Relaxed structures from a DFT study of these cases:
- a 2-atom Al cluster on bare TiC(100)
- a single Al adatom on bare TiC(100)
- a 3-atom Al cluster on bare TiC(100)
- a 4-atom Al cluster on bare TiC(100)
- a 5-atom Al cluster on bare TiC(100)
- a 6-atom Al cluster on bare TiC(100)

They can include metastable forms and reference structures, such as a clean host or a free molecule. Learned potentials proposed many of the starting structures, and made any amorphous part.

A slab (Al4C52Ti52, net moment 0.2 μB), relaxed in RPBE with the first 52 atoms held:
108
Lattice="11.0156 0 0 0 11.0156 0 0 0 25" pbc="T T F"
C 0 0 2
Ti 2.118 0.424 2
C 4.237 0.847 2
Ti 6.355 1.271 2
C 8.474 1.695 2
Ti 10.592 2.118 2
C 1.695 2.542 2
Ti 3.813 2.966 2
C 5.932 3.389 2
Ti 8.05 3.813 2
C 10.168 4.237 2
Ti 1.271 4.66 2
C 3.389 5.084 2
Ti 5.508 5.508 2
C 7.626 5.932 2
Ti 9.745 6.355 2
C 0.847 6.779 2
Ti 2.966 7.202 2
C 5.084 7.626 2
Ti 7.202 8.05 2
C 9.321 8.474 2
Ti 0.424 8.897 2
C 2.542 9.321 2
Ti 4.66 9.745 2
C 6.779 10.168 2
Ti 8.897 10.592 2
Ti 0 0 4.16
C 2.118 0.424 4.16
Ti 4.237 0.847 4.16
C 6.355 1.271 4.16
Ti 8.474 1.695 4.16
C 10.592 2.118 4.16
Ti 1.695 2.542 4.16
C 3.813 2.966 4.16
Ti 5.932 3.389 4.16
C 8.05 3.813 4.16
Ti 10.168 4.237 4.16
C 1.271 4.66 4.16
Ti 3.389 5.084 4.16
C 5.508 5.508 4.16
Ti 7.626 5.932 4.16
C 9.745 6.355 4.16
Ti 0.847 6.779 4.16
C 2.966 7.202 4.16
Ti 5.084 7.626 4.16
C 7.202 8.05 4.16
Ti 9.321 8.474 4.16
C 0.424 8.897 4.16
Ti 2.542 9.321 4.16
C 4.66 9.745 4.16
Ti 6.779 10.168 4.16
C 8.897 10.592 4.16
Ti 2.119 0.425 6.324
Ti 6.355 1.276 6.339
Ti 10.592 2.121 6.324
C 1.693 2.542 6.348
Ti 3.808 2.969 6.318
Ti 8.054 3.818 6.318
C 10.169 4.239 6.346
Ti 1.27 4.661 6.316
C 3.388 5.082 6.344
Ti 5.507 5.506 6.316
C 7.627 5.932 6.347
Ti 9.749 6.351 6.317
C 0.848 6.777 6.344
Ti 2.964 7.199 6.321
Ti 7.205 8.041 6.316
Ti 0.423 8.894 6.323
Ti 4.652 9.741 6.32
C 6.78 10.166 6.345
Ti 8.905 10.593 6.32
C 4.23 0.847 6.367
C 8.479 1.697 6.366
C 5.93 3.392 6.354
C 5.08 7.627 6.358
C 9.326 8.476 6.358
C 2.547 9.321 6.363
C 11.012 11.014 6.366
Ti 1.687 2.552 8.448
Ti 5.925 3.426 8.45
Ti 10.177 4.244 8.45
Ti 3.379 5.083 8.445
Ti 7.631 5.928 8.447
Ti 0.852 6.77 8.446
Ti 6.785 10.135 8.386
Ti 0.029 0.004 8.465
Ti 4.201 0.878 8.476
C 6.349 1.302 8.55
Ti 8.498 1.735 8.473
Ti 5.076 7.582 8.46
Ti 9.343 8.432 8.461
Ti 2.515 9.306 8.463
C 2.103 0.43 8.569
C 10.602 2.136 8.564
C 3.798 2.976 8.566
C 8.058 3.829 8.571
C 1.269 4.66 8.568
C 5.503 5.508 8.562
C 9.751 6.354 8.566
C 2.956 7.18 8.561
C 7.209 8.03 8.571
C 0.441 8.882 8.566
C 4.633 9.725 8.658
C 8.931 10.588 8.659
Al 6.378 1.17 10.536
Al 5.179 9.728 10.589
Al 8.425 10.366 10.589
Al 6.71 10.517 12.601

A slab (Al4C52Ti52), relaxed in PBEsol with the first 52 atoms held:
108
Lattice="11.0156 0 0 0 11.0156 0 0 0 25" pbc="T T F"
C 0 0 2
Ti 2.118 0.424 2
C 4.237 0.847 2
Ti 6.355 1.271 2
C 8.474 1.695 2
Ti 10.592 2.118 2
C 1.695 2.542 2
Ti 3.813 2.966 2
C 5.932 3.389 2
Ti 8.05 3.813 2
C 10.168 4.237 2
Ti 1.271 4.66 2
C 3.389 5.084 2
Ti 5.508 5.508 2
C 7.626 5.932 2
Ti 9.745 6.355 2
C 0.847 6.779 2
Ti 2.966 7.202 2
C 5.084 7.626 2
Ti 7.202 8.05 2
C 9.321 8.474 2
Ti 0.424 8.897 2
C 2.542 9.321 2
Ti 4.66 9.745 2
C 6.779 10.168 2
Ti 8.897 10.592 2
Ti 0 0 4.16
C 2.118 0.424 4.16
Ti 4.237 0.847 4.16
C 6.355 1.271 4.16
Ti 8.474 1.695 4.16
C 10.592 2.118 4.16
Ti 1.695 2.542 4.16
C 3.813 2.966 4.16
Ti 5.932 3.389 4.16
C 8.05 3.813 4.16
Ti 10.168 4.237 4.16
C 1.271 4.66 4.16
Ti 3.389 5.084 4.16
C 5.508 5.508 4.16
Ti 7.626 5.932 4.16
C 9.745 6.355 4.16
Ti 0.847 6.779 4.16
C 2.966 7.202 4.16
Ti 5.084 7.626 4.16
C 7.202 8.05 4.16
Ti 9.321 8.474 4.16
C 0.424 8.897 4.16
Ti 2.542 9.321 4.16
C 4.66 9.745 4.16
Ti 6.779 10.168 4.16
C 8.897 10.592 4.16
Ti 2.119 0.426 6.275
C 4.229 0.848 6.311
Ti 6.355 1.277 6.284
C 8.48 1.699 6.309
Ti 10.594 2.122 6.276
C 1.693 2.542 6.295
Ti 3.808 2.97 6.271
C 5.931 3.393 6.3
Ti 8.054 3.819 6.271
C 10.169 4.238 6.294
Ti 1.27 4.66 6.27
C 3.388 5.081 6.292
Ti 5.506 5.506 6.269
C 7.627 5.931 6.295
Ti 9.749 6.35 6.271
C 0.848 6.777 6.292
Ti 2.963 7.198 6.273
C 5.079 7.625 6.303
Ti 7.205 8.04 6.269
C 9.326 8.474 6.304
Ti 0.423 8.893 6.274
C 2.545 9.32 6.308
Ti 4.651 9.74 6.276
C 6.78 10.166 6.284
Ti 8.906 10.592 6.276
C 11.013 11.014 6.31
Ti 6.784 10.136 8.288
Ti 0.028 0.004 8.366
Ti 4.203 0.877 8.374
C 6.348 1.304 8.432
Ti 8.496 1.734 8.372
Ti 1.688 2.551 8.353
Ti 5.926 3.423 8.354
Ti 10.177 4.243 8.354
Ti 3.38 5.082 8.351
Ti 7.63 5.929 8.353
Ti 0.851 6.769 8.351
Ti 5.076 7.582 8.362
Ti 9.342 8.432 8.362
Ti 2.515 9.307 8.364
C 2.104 0.43 8.462
C 10.602 2.135 8.458
C 3.799 2.975 8.46
C 8.057 3.828 8.464
C 1.269 4.66 8.461
C 5.503 5.506 8.455
C 9.751 6.353 8.458
C 2.956 7.18 8.457
C 7.209 8.029 8.469
C 0.44 8.882 8.46
C 4.629 9.726 8.52
C 8.934 10.591 8.521
Al 6.382 1.152 10.386
Al 5.176 9.724 10.417
Al 8.429 10.365 10.416
Al 6.72 10.464 12.366

A slab (Al5C52Ti52), relaxed in r2SCAN+rVV10 with the first 52 atoms held:
109
Lattice="11.0156 0 0 0 11.0156 0 0 0 25" pbc="T T F"
C 0 0 2
Ti 2.118 0.424 2
C 4.237 0.847 2
Ti 6.355 1.271 2
C 8.474 1.695 2
Ti 10.592 2.118 2
C 1.695 2.542 2
Ti 3.813 2.966 2
C 5.932 3.389 2
Ti 8.05 3.813 2
C 10.168 4.237 2
Ti 1.271 4.66 2
C 3.389 5.084 2
Ti 5.508 5.508 2
C 7.626 5.932 2
Ti 9.745 6.355 2
C 0.847 6.779 2
Ti 2.966 7.202 2
C 5.084 7.626 2
Ti 7.202 8.05 2
C 9.321 8.474 2
Ti 0.424 8.897 2
C 2.542 9.321 2
Ti 4.66 9.745 2
C 6.779 10.168 2
Ti 8.897 10.592 2
Ti 0 0 4.16
C 2.118 0.424 4.16
Ti 4.237 0.847 4.16
C 6.355 1.271 4.16
Ti 8.474 1.695 4.16
C 10.592 2.118 4.16
Ti 1.695 2.542 4.16
C 3.813 2.966 4.16
Ti 5.932 3.389 4.16
C 8.05 3.813 4.16
Ti 10.168 4.237 4.16
C 1.271 4.66 4.16
Ti 3.389 5.084 4.16
C 5.508 5.508 4.16
Ti 7.626 5.932 4.16
C 9.745 6.355 4.16
Ti 0.847 6.779 4.16
C 2.966 7.202 4.16
Ti 5.084 7.626 4.16
C 7.202 8.05 4.16
Ti 9.321 8.474 4.16
C 0.424 8.897 4.16
Ti 2.542 9.321 4.16
C 4.66 9.745 4.16
Ti 6.779 10.168 4.16
C 8.897 10.592 4.16
C 11.013 0.003 6.338
Ti 2.114 0.44 6.293
C 4.235 0.857 6.327
Ti 6.355 1.286 6.286
C 8.474 1.699 6.318
Ti 10.589 2.119 6.298
C 1.694 2.538 6.331
Ti 3.813 2.963 6.294
C 5.933 3.39 6.316
Ti 8.052 3.81 6.29
C 10.168 4.234 6.318
Ti 1.268 4.659 6.294
C 3.387 5.083 6.327
Ti 5.513 5.505 6.295
C 7.627 5.936 6.33
Ti 9.744 6.354 6.305
C 0.846 6.773 6.333
Ti 2.963 7.184 6.288
C 5.093 7.618 6.33
Ti 7.208 8.048 6.3
Ti 0.412 8.895 6.309
C 2.54 9.32 6.298
Ti 4.675 9.748 6.3
C 6.782 10.174 6.329
Ti 8.9 10.594 6.301
C 9.314 8.472 6.351
Ti 2.556 9.318 8.287
Ti 10.994 0.028 8.431
Ti 4.254 0.886 8.422
Ti 8.474 1.71 8.398
Ti 1.687 2.569 8.409
Ti 5.937 3.397 8.393
Ti 10.163 4.23 8.394
Ti 3.396 5.049 8.4
Ti 7.635 5.896 8.407
Ti 0.83 6.738 8.427
Ti 5.081 7.592 8.404
Ti 9.319 8.469 8.447
Ti 6.782 10.239 8.382
C 6.36 1.294 8.491
C 10.586 2.13 8.5
C 3.819 2.981 8.497
C 8.05 3.816 8.497
C 1.268 4.642 8.498
C 5.512 5.485 8.491
C 9.746 6.324 8.493
C 2.973 7.181 8.515
C 0.405 8.893 8.503
C 4.659 9.761 8.456
C 8.886 10.628 8.504
C 2.124 0.436 8.554
C 7.195 8.025 8.589
Al 2.872 7.648 10.461
Al 7.224 8.49 10.53
Al 0.574 8.934 10.498
Al 4.661 9.673 10.469
Al 2.293 10.938 10.503

A slab (Al5C52Ti52), relaxed in r2SCAN+rVV10 with the first 52 atoms held:
109
Lattice="11.0156 0 0 0 11.0156 0 0 0 25" pbc="T T F"
C 0 0 2
Ti 2.118 0.424 2
C 4.237 0.847 2
Ti 6.355 1.271 2
C 8.474 1.695 2
Ti 10.592 2.118 2
C 1.695 2.542 2
Ti 3.813 2.966 2
C 5.932 3.389 2
Ti 8.05 3.813 2
C 10.168 4.237 2
Ti 1.271 4.66 2
C 3.389 5.084 2
Ti 5.508 5.508 2
C 7.626 5.932 2
Ti 9.745 6.355 2
C 0.847 6.779 2
Ti 2.966 7.202 2
C 5.084 7.626 2
Ti 7.202 8.05 2
C 9.321 8.474 2
Ti 0.424 8.897 2
C 2.542 9.321 2
Ti 4.66 9.745 2
C 6.779 10.168 2
Ti 8.897 10.592 2
Ti 0 0 4.16
C 2.118 0.424 4.16
Ti 4.237 0.847 4.16
C 6.355 1.271 4.16
Ti 8.474 1.695 4.16
C 10.592 2.118 4.16
Ti 1.695 2.542 4.16
C 3.813 2.966 4.16
Ti 5.932 3.389 4.16
C 8.05 3.813 4.16
Ti 10.168 4.237 4.16
C 1.271 4.66 4.16
Ti 3.389 5.084 4.16
C 5.508 5.508 4.16
Ti 7.626 5.932 4.16
C 9.745 6.355 4.16
Ti 0.847 6.779 4.16
C 2.966 7.202 4.16
Ti 5.084 7.626 4.16
C 7.202 8.05 4.16
Ti 9.321 8.474 4.16
C 0.424 8.897 4.16
Ti 2.542 9.321 4.16
C 4.66 9.745 4.16
Ti 6.779 10.168 4.16
C 8.897 10.592 4.16
C 0 -0.001 6.332
Ti 2.107 0.421 6.298
C 4.237 0.847 6.314
Ti 6.367 1.274 6.298
C 8.473 1.696 6.332
Ti 10.59 2.122 6.292
C 1.689 2.545 6.335
Ti 3.81 2.977 6.298
C 5.934 3.395 6.335
Ti 8.054 3.819 6.292
C 10.167 4.238 6.318
Ti 1.265 4.664 6.292
C 3.389 5.084 6.332
Ti 5.512 5.51 6.292
C 7.627 5.933 6.317
Ti 9.745 6.355 6.289
C 0.846 6.777 6.318
Ti 2.962 7.201 6.292
C 5.085 7.627 6.332
Ti 7.208 8.046 6.292
C 9.322 8.473 6.317
Ti 0.42 8.892 6.292
C 2.539 9.315 6.335
Ti 4.663 9.733 6.298
C 6.784 10.166 6.335
Ti 8.899 10.588 6.292
Ti 4.237 0.847 8.322
Ti 8.507 1.706 8.401
Ti 1.649 2.574 8.414
Ti 5.963 3.435 8.414
Ti 10.161 4.25 8.394
Ti 3.378 5.117 8.401
Ti 7.639 5.939 8.394
Ti 0.834 6.771 8.394
Ti 5.096 7.593 8.401
Ti 9.329 8.46 8.394
Ti 2.51 9.275 8.414
Ti 6.824 10.136 8.414
Ti 10.982 11.004 8.401
C 2.095 0.418 8.517
C 6.379 1.277 8.518
C 10.575 2.128 8.498
C 3.808 2.99 8.518
C 8.059 3.832 8.499
C 1.252 4.67 8.499
C 5.517 5.525 8.498
C 9.745 6.355 8.498
C 2.956 7.185 8.498
C 7.221 8.04 8.499
C 0.414 8.879 8.499
C 4.666 9.721 8.517
C 8.914 10.582 8.498
Al 2.35 0.467 10.467
Al 6.123 1.226 10.467
Al 3.857 2.733 10.467
Al 4.616 9.976 10.467
Al 4.237 0.847 12.382

A slab (Al5C52Ti52), relaxed in r2SCAN+rVV10 with the first 52 atoms held:
109
Lattice="11.0156 0 0 0 11.0156 0 0 0 25" pbc="T T F"
C 0 0 2
Ti 2.118 0.424 2
C 4.237 0.847 2
Ti 6.355 1.271 2
C 8.474 1.695 2
Ti 10.592 2.118 2
C 1.695 2.542 2
Ti 3.813 2.966 2
C 5.932 3.389 2
Ti 8.05 3.813 2
C 10.168 4.237 2
Ti 1.271 4.66 2
C 3.389 5.084 2
Ti 5.508 5.508 2
C 7.626 5.932 2
Ti 9.745 6.355 2
C 0.847 6.779 2
Ti 2.966 7.202 2
C 5.084 7.626 2
Ti 7.202 8.05 2
C 9.321 8.474 2
Ti 0.424 8.897 2
C 2.542 9.321 2
Ti 4.66 9.745 2
C 6.779 10.168 2
Ti 8.897 10.592 2
Ti 0 0 4.16
C 2.118 0.424 4.16
Ti 4.237 0.847 4.16
C 6.355 1.271 4.16
Ti 8.474 1.695 4.16
C 10.592 2.118 4.16
Ti 1.695 2.542 4.16
C 3.813 2.966 4.16
Ti 5.932 3.389 4.16
C 8.05 3.813 4.16
Ti 10.168 4.237 4.16
C 1.271 4.66 4.16
Ti 3.389 5.084 4.16
C 5.508 5.508 4.16
Ti 7.626 5.932 4.16
C 9.745 6.355 4.16
Ti 0.847 6.779 4.16
C 2.966 7.202 4.16
Ti 5.084 7.626 4.16
C 7.202 8.05 4.16
Ti 9.321 8.474 4.16
C 0.424 8.897 4.16
Ti 2.542 9.321 4.16
C 4.66 9.745 4.16
Ti 6.779 10.168 4.16
C 8.897 10.592 4.16
C -0.001 0.001 6.332
Ti 2.117 0.428 6.292
C 4.231 0.85 6.335
Ti 6.352 1.282 6.298
C 8.476 1.7 6.335
Ti 10.596 2.124 6.292
C 1.693 2.543 6.318
Ti 3.807 2.97 6.292
C 5.931 3.389 6.333
Ti 8.054 3.815 6.292
C 10.169 4.238 6.318
Ti 1.271 4.66 6.29
C 3.388 5.082 6.318
Ti 5.504 5.506 6.292
C 7.627 5.932 6.333
Ti 9.751 6.351 6.292
C 0.849 6.778 6.318
Ti 2.962 7.197 6.292
C 5.081 7.62 6.335
Ti 7.205 8.039 6.299
C 9.327 8.471 6.335
Ti 0.425 8.893 6.292
C 2.543 9.32 6.332
Ti 4.648 9.742 6.297
C 6.779 10.168 6.316
Ti 8.909 10.595 6.297
Ti 6.779 10.168 8.322
Ti 0.034 0.012 8.402
Ti 4.191 0.879 8.414
Ti 8.506 1.74 8.414
Ti 1.687 2.555 8.394
Ti 5.92 3.423 8.401
Ti 10.182 4.244 8.394
Ti 3.376 5.077 8.394
Ti 7.638 5.897 8.401
Ti 0.855 6.766 8.394
Ti 5.052 7.581 8.414
Ti 9.367 8.442 8.414
Ti 2.508 9.309 8.402
C 2.102 0.433 8.498
C 6.349 1.296 8.517
C 10.601 2.136 8.499
C 3.795 2.975 8.5
C 8.059 3.83 8.498
C 1.271 4.66 8.498
C 5.498 5.491 8.498
C 9.763 6.346 8.5
C 2.956 7.184 8.499
C 7.208 8.025 8.517
C 0.44 8.888 8.498
C 4.637 9.739 8.519
C 8.921 10.597 8.519
Al 6.399 1.036 10.464
Al 7.158 8.285 10.464
Al 4.897 9.789 10.468
Al 8.661 10.547 10.468
Al 6.779 10.168 12.39

A slab (Al5C52Ti52), relaxed in RPBE with the first 52 atoms held:
109
Lattice="11.0156 0 0 0 11.0156 0 0 0 25" pbc="T T F"
C 0 0 2
Ti 2.118 0.424 2
C 4.237 0.847 2
Ti 6.355 1.271 2
C 8.474 1.695 2
Ti 10.592 2.118 2
C 1.695 2.542 2
Ti 3.813 2.966 2
C 5.932 3.389 2
Ti 8.05 3.813 2
C 10.168 4.237 2
Ti 1.271 4.66 2
C 3.389 5.084 2
Ti 5.508 5.508 2
C 7.626 5.932 2
Ti 9.745 6.355 2
C 0.847 6.779 2
Ti 2.966 7.202 2
C 5.084 7.626 2
Ti 7.202 8.05 2
C 9.321 8.474 2
Ti 0.424 8.897 2
C 2.542 9.321 2
Ti 4.66 9.745 2
C 6.779 10.168 2
Ti 8.897 10.592 2
Ti 0 0 4.16
C 2.118 0.424 4.16
Ti 4.237 0.847 4.16
C 6.355 1.271 4.16
Ti 8.474 1.695 4.16
C 10.592 2.118 4.16
Ti 1.695 2.542 4.16
C 3.813 2.966 4.16
Ti 5.932 3.389 4.16
C 8.05 3.813 4.16
Ti 10.168 4.237 4.16
C 1.271 4.66 4.16
Ti 3.389 5.084 4.16
C 5.508 5.508 4.16
Ti 7.626 5.932 4.16
C 9.745 6.355 4.16
Ti 0.847 6.779 4.16
C 2.966 7.202 4.16
Ti 5.084 7.626 4.16
C 7.202 8.05 4.16
Ti 9.321 8.474 4.16
C 0.424 8.897 4.16
Ti 2.542 9.321 4.16
C 4.66 9.745 4.16
Ti 6.779 10.168 4.16
C 8.897 10.592 4.16
Ti 2.115 0.438 6.32
Ti 6.355 1.283 6.312
C 8.474 1.698 6.345
Ti 10.59 2.119 6.323
Ti 3.813 2.963 6.32
C 5.933 3.39 6.343
Ti 8.051 3.811 6.316
C 10.168 4.235 6.344
Ti 1.269 4.659 6.32
Ti 5.512 5.505 6.322
Ti 9.743 6.355 6.332
Ti 2.964 7.186 6.316
Ti 7.208 8.048 6.325
Ti 0.411 8.895 6.337
C 2.541 9.32 6.33
Ti 4.674 9.746 6.33
Ti 8.9 10.594 6.328
C 11.013 0.003 6.366
C 4.234 0.856 6.356
C 1.694 2.538 6.359
C 3.388 5.083 6.355
C 7.627 5.936 6.358
C 0.847 6.773 6.362
C 5.092 7.619 6.361
C 9.314 8.472 6.381
C 6.782 10.173 6.358
Ti 2.551 9.317 8.344
Ti 8.473 1.711 8.449
Ti 5.936 3.395 8.445
Ti 10.164 4.23 8.446
Ti 6.784 10.233 8.436
Ti 10.995 0.027 8.486
Ti 4.253 0.883 8.479
Ti 1.688 2.566 8.464
Ti 3.395 5.051 8.455
Ti 7.632 5.899 8.462
Ti 0.831 6.74 8.482
Ti 5.084 7.594 8.463
Ti 9.319 8.47 8.506
C 4.657 9.758 8.53
C 2.122 0.439 8.63
C 6.361 1.294 8.56
C 10.584 2.132 8.566
C 3.82 2.981 8.565
C 8.05 3.817 8.567
C 1.267 4.641 8.567
C 5.513 5.483 8.558
C 9.747 6.324 8.559
C 2.974 7.18 8.59
C 0.41 8.895 8.566
C 8.886 10.628 8.575
C 7.196 8.026 8.668
Al 2.863 7.657 10.567
Al 7.291 8.524 10.647
Al 0.524 8.924 10.603
Al 4.689 9.68 10.577
Al 2.292 10.923 10.609

A slab (Al5C52Ti52), relaxed in PBEsol with the first 52 atoms held:
109
Lattice="11.0156 0 0 0 11.0156 0 0 0 25" pbc="T T F"
C 0 0 2
Ti 2.118 0.424 2
C 4.237 0.847 2
Ti 6.355 1.271 2
C 8.474 1.695 2
Ti 10.592 2.118 2
C 1.695 2.542 2
Ti 3.813 2.966 2
C 5.932 3.389 2
Ti 8.05 3.813 2
C 10.168 4.237 2
Ti 1.271 4.66 2
C 3.389 5.084 2
Ti 5.508 5.508 2
C 7.626 5.932 2
Ti 9.745 6.355 2
C 0.847 6.779 2
Ti 2.966 7.202 2
C 5.084 7.626 2
Ti 7.202 8.05 2
C 9.321 8.474 2
Ti 0.424 8.897 2
C 2.542 9.321 2
Ti 4.66 9.745 2
C 6.779 10.168 2
Ti 8.897 10.592 2
Ti 0 0 4.16
C 2.118 0.424 4.16
Ti 4.237 0.847 4.16
C 6.355 1.271 4.16
Ti 8.474 1.695 4.16
C 10.592 2.118 4.16
Ti 1.695 2.542 4.16
C 3.813 2.966 4.16
Ti 5.932 3.389 4.16
C 8.05 3.813 4.16
Ti 10.168 4.237 4.16
C 1.271 4.66 4.16
Ti 3.389 5.084 4.16
C 5.508 5.508 4.16
Ti 7.626 5.932 4.16
C 9.745 6.355 4.16
Ti 0.847 6.779 4.16
C 2.966 7.202 4.16
Ti 5.084 7.626 4.16
C 7.202 8.05 4.16
Ti 9.321 8.474 4.16
C 0.424 8.897 4.16
Ti 2.542 9.321 4.16
C 4.66 9.745 4.16
Ti 6.779 10.168 4.16
C 8.897 10.592 4.16
C 11.012 0.003 6.313
Ti 2.114 0.44 6.275
C 4.235 0.857 6.303
Ti 6.356 1.285 6.267
C 8.474 1.698 6.293
Ti 10.59 2.12 6.277
C 1.694 2.539 6.306
Ti 3.813 2.964 6.274
C 5.933 3.391 6.292
Ti 8.051 3.811 6.271
C 10.168 4.235 6.293
Ti 1.268 4.658 6.274
C 3.388 5.083 6.302
Ti 5.512 5.504 6.274
C 7.627 5.935 6.305
Ti 9.743 6.353 6.282
C 0.846 6.772 6.308
Ti 2.964 7.183 6.269
C 5.091 7.618 6.306
Ti 7.208 8.048 6.283
C 9.314 8.472 6.324
Ti 0.41 8.895 6.286
C 2.541 9.32 6.269
Ti 4.675 9.748 6.277
C 6.782 10.175 6.301
Ti 8.9 10.595 6.28
Ti 2.553 9.316 8.243
Ti 6.782 10.236 8.338
Ti 10.998 0.025 8.388
Ti 4.254 0.881 8.38
Ti 8.474 1.711 8.355
Ti 1.689 2.566 8.368
Ti 5.935 3.395 8.352
Ti 10.164 4.231 8.352
Ti 3.394 5.053 8.361
Ti 7.631 5.9 8.364
Ti 0.831 6.743 8.383
Ti 5.082 7.596 8.363
Ti 9.32 8.47 8.403
C 0.412 8.895 8.448
C 4.658 9.758 8.416
C 2.123 0.437 8.506
C 6.36 1.295 8.456
C 10.585 2.131 8.463
C 3.82 2.98 8.461
C 8.05 3.816 8.46
C 1.268 4.642 8.462
C 5.512 5.484 8.457
C 9.746 6.325 8.458
C 2.973 7.18 8.471
C 7.193 8.025 8.529
C 8.885 10.627 8.472
Al 2.859 7.662 10.414
Al 0.538 8.931 10.449
Al 4.676 9.673 10.427
Al 7.281 8.53 10.47
Al 2.291 10.923 10.452

A slab (Al5C52Ti52, net moment 0.6 μB), relaxed in RPBE with the first 52 atoms held:
109
Lattice="11.0156 0 0 0 11.0156 0 0 0 25" pbc="T T F"
C 0 0 2
Ti 2.118 0.424 2
C 4.237 0.847 2
Ti 6.355 1.271 2
C 8.474 1.695 2
Ti 10.592 2.118 2
C 1.695 2.542 2
Ti 3.813 2.966 2
C 5.932 3.389 2
Ti 8.05 3.813 2
C 10.168 4.237 2
Ti 1.271 4.66 2
C 3.389 5.084 2
Ti 5.508 5.508 2
C 7.626 5.932 2
Ti 9.745 6.355 2
C 0.847 6.779 2
Ti 2.966 7.202 2
C 5.084 7.626 2
Ti 7.202 8.05 2
C 9.321 8.474 2
Ti 0.424 8.897 2
C 2.542 9.321 2
Ti 4.66 9.745 2
C 6.779 10.168 2
Ti 8.897 10.592 2
Ti 0 0 4.16
C 2.118 0.424 4.16
Ti 4.237 0.847 4.16
C 6.355 1.271 4.16
Ti 8.474 1.695 4.16
C 10.592 2.118 4.16
Ti 1.695 2.542 4.16
C 3.813 2.966 4.16
Ti 5.932 3.389 4.16
C 8.05 3.813 4.16
Ti 10.168 4.237 4.16
C 1.271 4.66 4.16
Ti 3.389 5.084 4.16
C 5.508 5.508 4.16
Ti 7.626 5.932 4.16
C 9.745 6.355 4.16
Ti 0.847 6.779 4.16
C 2.966 7.202 4.16
Ti 5.084 7.626 4.16
C 7.202 8.05 4.16
Ti 9.321 8.474 4.16
C 0.424 8.897 4.16
Ti 2.542 9.321 4.16
C 4.66 9.745 4.16
Ti 6.779 10.168 4.16
C 8.897 10.592 4.16
Ti 2.106 0.421 6.324
C 4.237 0.847 6.344
Ti 6.368 1.274 6.324
Ti 10.59 2.122 6.321
Ti 3.81 2.978 6.324
Ti 8.053 3.818 6.321
C 10.167 4.238 6.345
Ti 1.266 4.663 6.321
Ti 5.511 5.509 6.321
C 7.627 5.933 6.345
Ti 9.745 6.355 6.316
C 0.846 6.778 6.345
Ti 2.963 7.201 6.321
Ti 7.207 8.047 6.321
C 9.322 8.473 6.345
Ti 0.421 8.893 6.321
Ti 4.663 9.732 6.324
Ti 8.899 10.589 6.321
C 0.001 -0.001 6.36
C 8.473 1.695 6.36
C 1.689 2.545 6.363
C 5.935 3.395 6.363
C 3.389 5.083 6.36
C 5.085 7.627 6.36
C 2.539 9.315 6.363
C 6.784 10.165 6.363
Ti 4.237 0.847 8.365
Ti 10.162 4.249 8.446
Ti 7.638 5.938 8.446
Ti 0.835 6.772 8.446
Ti 9.327 8.462 8.446
Ti 8.504 1.705 8.459
Ti 1.654 2.571 8.475
Ti 5.96 3.43 8.475
Ti 3.379 5.114 8.459
Ti 5.094 7.596 8.459
Ti 2.513 9.28 8.475
Ti 6.82 10.139 8.476
Ti 10.985 11.006 8.459
C 2.098 0.419 8.588
C 6.376 1.275 8.588
C 10.575 2.128 8.569
C 3.809 2.986 8.588
C 8.06 3.832 8.569
C 1.252 4.671 8.569
C 5.518 5.525 8.569
C 9.745 6.355 8.567
C 2.956 7.185 8.569
C 7.221 8.039 8.569
C 0.413 8.878 8.569
C 4.665 9.724 8.588
C 8.915 10.582 8.569
Al 2.353 0.47 10.578
Al 6.121 1.225 10.577
Al 3.86 2.732 10.577
Al 4.614 9.979 10.578
Al 4.237 0.848 12.617
